DFT results

At the r2SCAN level, SrPtF₆ (space group Fm3̄m, No. 225) ((001)-plane biaxial strain: +4.5%) shows an energy relative to the unstrained structure of 27.28 meV/atom and a mean in-plane stress σ_∥ (positive = tensile) of 4.439 GPa.

At the PET-MAD-S 1.6 (machine-learned potential) level, Hf2ZrTiO8 (space group Pm) (+3% uniaxial strain along [001]) shows an energy relative to the unstrained structure of 0.135 meV/atom and a uniaxial stress (tension positive) of 0.598 GPa.

According to PET-MAD-S 1.6 (machine-learned potential), Au₂NiSn (space group R3m, No. 160) (shear strain of +1.8% between the [11̄00] and [0001] directions) has an energy relative to the unstrained structure of 0.268 meV/atom and a τ_shear of 0.238 GPa.

At the LDA level, Mo₂STe₃ (space group P3m1, No. 156) ((0001)-plane biaxial strain: +2%) shows an energy relative to the unstrained structure of 10.26 meV/atom and a mean in-plane stress σ_∥ (positive = tensile) of 3.544 GPa.